Sn₂Ge₂O₇ in P-1
functional: DFT-r2SCAN
elastic stiffness constant C44: 26.4 GPa
elastic stiffness constant C55: 40.5 GPa
elastic stiffness constant C66: 32.2 GPa
elastic stiffness constant C14: -1.0 GPa
elastic stiffness constant C15: 1.8 GPa
elastic stiffness constant C16: -5.6 GPa